Compound & Space group & Case & Method & Remark & ⁹¹Zr anisotropic hyperfine coupling constant b (A∥ = a + 2b) [MHz] \\
\hline
monoclinic zirconium oxide & P2_1/c & Cl_O–V_O pair, charge -2, spin 1/2, on the O site with 4 Zr at a mean 2.21 Å and the O site with 3 Zr at a mean 2.09 Å, about C1 symmetry, nucleus: Zr with 5 O at 2.13 to 2.45 Å and 1 Cl at 2.41 Å, 3.19 Å from the atom with the most spin & hybrid DFT (HSE06) & hardly checked against measurements for such a metal; the orbital term is left out, and may be large; the isotropic part lacks core polarization & 5.74 \\